{"formula": "amorphous InGaZnO4", "case": "O atom (bonded to 2 In and 1 Ga; 3.85 Å from the defect) at an O vacancy (charge +2; the missing O was bonded to 3 In and 1 Ga; nearest metals In at 2.1 Å, Ga at 2.3 Å, In at 2.5 Å, In at 3.0 Å and Ga at 3.3 Å)", "xc": "r²SCAN", "remark": "not checked against measurements; a learned potential made the glass; includes a lasting rearrangement of the glass; without the cell's charged background, about 0.2 eV higher per unit of positive charge; with the core hole its sign may differ", "initial-state O 1s binding-energy shift (relative to its element's mean in the defect-free film) [eV]": -0.45, "initial-state O 1s binding-energy shift (relative to the same atom without the defect) [eV]": 0.20}
{"formula": "decomposition of adsorbed Al(CH3)3Cl to adsorbed Al(CH3)2Cl and adsorbed CH3 on the Rh(111) surface", "xc": "harmonic transition-state theory on optB88-vdW//rev-vdW-DF2", "remark": "the same calculation in rev-vdW-DF2 missed its lab check on barriers; an earlier saddle may be higher", "log10 of the backward rate constant in s⁻¹ (300 °C, per site at unit coverages)": 4.1}